Simulation summary

r2SCAN+rVV10 run on AlN(10-10) surface passivated with one fluorine atom on every top-layer aluminum and one hydrogen atom on every top-layer nitrogen, etch step *Al + *NH + HF(g) + HF(g) → *Al-F + *NH-H + HF(g) (HF splitting its H-F bond over Al and NH, with a second HF as the proton's relay), 0.93 nm² supercell (remark: the product has a lower form) finished: newly formed Al–F bond distance in the product state = 1.75 Å, newly formed N–H bond distance in the product state = 1.04 Å